hydroxylated monoclinic HfO2(-111), with 2.3 terminal OH and 2.3 bridging OH per nm², reaction Ru(dmbd)(CO)3 → RuC9H10O3* (in which the surface's O-H bond parts; Ru(dmbd)(CO)3 = tricarbonyl(2,3-dimethylbutadiene)ruthenium), 1.31 nm² cell, gas at 10 Pa | transition-state theory on optB88-vdW//r2SCAN+rVV10 (remark: r2SCAN+rVV10 missed its lab check on sticking probabilities) | Arrhenius activation energy of the reaction from the adsorbed state (250 °C) 0.76 eV | log10 of the rate constant of the reaction from the adsorbed state in s⁻¹ (250 °C) 4.5 | log10 of the reverse rate constant in s⁻¹ (250 °C) 8.0 | log10 of the forward rate per site in s⁻¹, ignoring the reverse reaction (250 °C) -0.9